First-principles data

At the HSE06 level, Sn2Pb2S3Se (space group Pmmm) (remark: doubtful: it includes the strain energy of another functional's geometry) shows an E_mix (ref. Pb4S3Se and Sn4S3Se, both Pmmm) of 3.665 meV/atom.
According to r2SCAN+SOC, PbSn3S3Se (space group Pmmm, No. 47) (remark: doubtful: the cell and its end members may not have kept one structure) has an E_mix (ref. Pb4S3Se and Sn4S3Se, both Pmmm) of -1.582 meV/atom.